intermetallic Sc3VCo4 in P4/mmm | DFT (r2SCAN) | volume per atom: 14.1 Å³/atom
PtZr3S6Se2 in R-3m, +0.8% [0001] uniaxial strain | PET-OMat-S (machine-learned potential) | volume per atom: 23.6 Å³/atom
Zn3HfSe2Br6 in P2_1/c | PET-OMat-S (machine-learned potential) | volume per atom: 29.4 Å³/atom
Al2Te2S3 in C2/m | r2SCAN+rVV10 | volume per atom: 25.9 Å³/atom